[r2SCAN+D3(BJ)] Ag1 Br1 Cl1 [P2₁/m], free-standing 2D crystal, 2L: cleavage energy = 0.3 J/m2
[PBEsol] MgZn2CdO4 [Pmmm]: transverse speed of sound in a polycrystal = 3.295 km/s, elastic Debye temperature = 500.7 K
[MACE-MPA-0 (machine-learned potential)] Ge2 La1 Mn1 Ti1 [I4̄m2]: volume = 20 Å³/atom
[HSE06] In6 Sn1 [R3̄], Al-on-Sn substitution (AlSn), 1 in every 5 substituted (remark: doubtful): density of states within about 0.4 eV of the Fermi level = 0.469 states/eV per atom
[HSE06] BaAuGe [P-6m2], (11-20) surface, 4.4 Å film: density of states within about 0.2 eV of the Fermi level = 0.957 states/eV per atom
[rev-vdW-DF2] Cu1 Ga1 Zr1 [F4̄3m], Hf-on-Zr substitution (HfZr), 1 in every 8 substituted: density of states within about 0.4 eV of the Fermi level = 0.238 states/eV per atom
[HSE06] ordered Cd₀.₂Hg₀.₆Zn₀.₂Se [Imm2], Cl-on-Se substitution (ClSe) (site 4 of 5), 1 in every 15 substituted: calculated widest gap near the Fermi level = 0.458 eV, calculated gap between filled and empty levels = 0.000 eV
[PBEsol] RbTmO2 [R-3m], (11-20) surface, 3.4 Å film: density of states within about 0.2 eV of the Fermi level = 1.518 states/eV per atom, spin polarisation near the Fermi level = -100 %, largest spin moment on one atom = 1.772 μB
[r2SCAN] MgY2Rh4P3 [C222], Zr substituting for Y, 1 in 6: density of states within about 0.4 eV of the Fermi level = 0.429 states/eV per atom
[BEEF-vdW] Pd1 Zn7 [Fm3̄m], Mg-on-Zn substitution (MgZn) (next to 12 Zn), 1 in every 28 substituted: density of states within about 0.4 eV of the Fermi level = 0.271 states/eV per atom
[r2SCAN+SOC] Nb2W3Mo4 [P-3m1], (11-20) surface, 4.5 Å film: work function = 4.4 eV
[r2SCAN+SOC] ScZr4In [Cmmm], (010) surface, 14.1 Å film (remark: doubtful: it includes the strain energy of another functional's geometry): surface energy = 2.0 J/m2
[r2SCAN] Br6 Cs1 Mn1 Y1(112̄0) surface [P312], t_film = 10.5 Å: ionization energy = 6.3 eV
[HSE12s] ordered Mg₀.₇₅Zn₀.₂₅Ga [P1̄], neutral antisite Mg on the Ga sublattice (MgGa), supercell of 32 atoms: density of states within about 0.4 eV of the Fermi level = 0.305 states/eV per atom
[rMS-RPBEl] Mg4Pt2GaGe [P-6m2] (remark: doubtful: it includes the strain energy of another functional's geometry): energy of formation = -0.7 eV/atom
[rev-vdW-DF2] Ba1 Cu2 Rh1(112̄0) surface [R3̄m], t_film = 6.4 Å: work function = 3.5 eV